1. wurtzite CoO(0001) with 5.7 bridging OH per nm² (a model of cobalt's native oxide), carrying the product of MoOF4 → MoOF3* + F*, reaction MoOF3* + H2 → MoHOF2* + HF, 1.40 nm² surface unit cell: r²SCAN+rVV10 (remark: the precursor's own reaction is doubtful; the saddle covers only part of the step) Bader charge of the reacting Co atom at the transition state 1.38 e, Bader charge of the reacting Mo atom at the transition state 2.48 e, Bader charge of the reacting F atom at the transition state -0.78 e
2. bare (0001) face of cobalt, reaction CoCp2 → C10H9Co* + H* (by C-H scission; CoCp2 = bis(cyclopentadienyl)cobalt) at a full inhibitor layer of acetic acid (bound by AcOH → C2H3O2* + ½ H2; 6.8 per nm²), 1.47 nm² surface unit cell: r²SCAN+rVV10 (remark: an unconfirmed saddle; the inhibitors move aside, over an unknown barrier) Bader charge of the reacting Co atom at the transition state 0.05 e, Bader charge of the reacting C atom at the transition state -0.35 e, Bader charge of the reacting H atom at the transition state -0.03 e
3. CoSi2(111) terminating in a Si-Co-Si sandwich layer, without adsorbates, reaction [C4H9S]* + HfCl4 → Cl* + [C4H9S]HfCl3 at a full inhibitor layer of butanethiol (bound by BuSH → C4H9S* + H*; 3.6 per nm²), less one molecule per cell,, 1.10 nm² surface unit cell: r²SCAN+rVV10 Bader charge of the reacting Co atom at the transition state -1.17 e, Bader charge of the reacting S atom at the transition state -0.66 e, Bader charge of the reacting Hf atom at the transition state 2.21 e, Bader charge of the reacting Cl atom at the transition state -0.77 e
4. product state of O-H* + CoCp2 → O-Co(C5H5)* + CpH on a-SiO2 at 4.1 OH nm⁻², reaction Co(C5H5)* + H2 → CoH* + CpH, 1.45 nm² surface unit cell: r²SCAN+rVV10 (remark: one patch of a glass that a learned potential made; the precursor's own reaction is doubtful; the slab has a lower form) Bader charge of the reacting Co atom at the transition state 0.86 e
5. amorphous Si3N4 with 4.3 NH2 and 4.3 NH per nm², carrying the product of CoCp(CO)2 → Co(C5H5)(CO)* + CO, reaction Co(C5H5)(CO)* + H2 → CoH(CO)* + CpH, 1.16 nm² surface unit cell: r²SCAN+rVV10 (remark: one patch of a glass that a learned potential made; the precursor's own reaction is doubtful; the reference surface relaxed to a lower form; the slab has a lower form) Bader charge of the reacting Co atom at the transition state 0.84 e